Se atom taking the place of an N dangling-bond atom backed by two Ga and one Al, near the interface of Si3N4 deposited on polar-face Al0.25Ga0.75N, 1.1 Å from the Si3N4/N-face Al0.25Ga0.75N(000-1) interface (interface 2), on the Al0.25Ga0.75N side | TASK (remark: one site in one model; one charge is only metastable; includes a wider rearrangement of the stack; the carrier is trapped on other atoms nearby; the same calculation in HSE06 missed its lab check) | transition level above valence band of Al0.25Ga0.75N (0/-1) 4.26 eV | transition level above valence band of Al0.25Ga0.75N (0/-2) 3.93 eV
N vacancy near the interface of SiO2 on the polar faces of Al0.25Ga0.75N, Al0.25Ga0.75N (000-1) N-face against SiO2, interface 2, 3.2 Å into Al0.25Ga0.75N, site bonded to 2 Al + 2 Ga | DFT-HSE06 (remark: one site in one model; includes a wider rearrangement of the stack; this method missed its lab check) | transition level above valence band of Al0.25Ga0.75N (+3/+2) 1.26 eV | transition level below conduction band of Al0.25Ga0.75N (+3/+2) 2.46 eV | transition level above valence band of amorphous SiO2 (+3/+2) 2.18 eV | transition level below conduction band of amorphous SiO2 (+3/+2) 5.30 eV
N at the O site near the Al0.25Ga0.75N(0001) interface with Al2O3 on top, depth 1.1 Å in a-Al2O3 from interface 2 with the N face (000-1) of Al0.25Ga0.75N, site with 3 Al neighbours | TASK (remark: one site in one model; the same calculation in HSE06 missed its lab check) | transition level above valence band of Al0.25Ga0.75N (+1/0) 0.12 eV | transition level above valence band of Al0.25Ga0.75N (0/-1) 1.59 eV